We ran DFT (r2SCAN) on Pd6CuIn5 (Immm) and found that its shear elastic modulus is 30.9 GPa, its tensile modulus is 86.1 GPa, its Poisson's ratio ν is 0.40, its density is 10.5 g cm⁻³, its K is 137 GPa and its universal anisotropy index (5G_V/GR + KV/KR − 6) is 5.3.
When Nb₈Sn (#139) is calculated with DFT (r2SCAN), the shear elastic modulus is 32.3 GPa, the tensile modulus is 90.9 GPa, the Poisson's ratio ν is 0.41, the density is 8.61 g cm⁻³, the K is 167 GPa and the universal anisotropy index (5G_V/GR + KV/KR − 6) is 1.1.
We ran DFT (r2SCAN) on Ti₂MnSi₃ (#194) and found that its shear elastic modulus is 113 GPa, its tensile modulus is 277 GPa, its Poisson's ratio ν is 0.22, its density is 4.98 g cm⁻³, its K is 168 GPa and its universal anisotropy index (5G_V/GR + KV/KR − 6) is 0.06.
When Cu₄GaSn (#63) is calculated with DFT (r2SCAN), the shear elastic modulus is 46.8 GPa, the tensile modulus is 124 GPa, the Poisson's ratio ν is 0.33, the density is 8.61 g cm⁻³, the K is 121 GPa and the universal anisotropy index (5G_V/GR + KV/KR − 6) is 1.2.
When Sc6IrAl5 (Cmmm) is calculated with DFT (r2SCAN), the shear elastic modulus is 44.8 GPa, the tensile modulus is 116 GPa, the Poisson's ratio ν is 0.29, the density is 4.43 g cm⁻³, the K is 92.1 GPa and the universal anisotropy index (5G_V/GR + KV/KR − 6) is 4.8.
We ran r2SCAN+rVV10 on SrLa₃Se₄ (#65) and found that its shear elastic modulus is 36.6 GPa, its tensile modulus is 93.2 GPa, its Poisson's ratio ν is 0.27, its density is 5.97 g cm⁻³, its K is 67.9 GPa and its universal anisotropy index (5G_V/GR + KV/KR − 6) is 2.2.
When Nb₃Mn₂Al₃ (#71) is calculated with DFT (r2SCAN), the shear elastic modulus is 51.1 GPa, the tensile modulus is 135 GPa, the Poisson's ratio ν is 0.32, the density is 6.13 g cm⁻³, the K is 120 GPa and the universal anisotropy index (5G_V/GR + KV/KR − 6) is 8.2.
We ran DFT (r2SCAN) on dhcp Co and found that its shear elastic modulus is 106 GPa, its tensile modulus is 274 GPa, its Poisson's ratio ν is 0.30, its density is 9.16 g cm⁻³, its K is 223 GPa and its universal anisotropy index (5G_V/GR + KV/KR − 6) is 0.25. As measured, Co (hcp, P63/mmc) has a bulk modulus of 191.4 GPa. As measured, Co (phase not stated) has a Poisson's ratio of 0.31 (polycrystal, derived from measured elastic moduli). As measured, Co (α (hexagonal), P63/mmc) has a shear modulus of 82 GPa. As measured, Co (α) has a Young's modulus of 210 GPa (298 K). As measured, Co (ε, hexagonal, P63/mmc) has a density of 8800 kg/m³.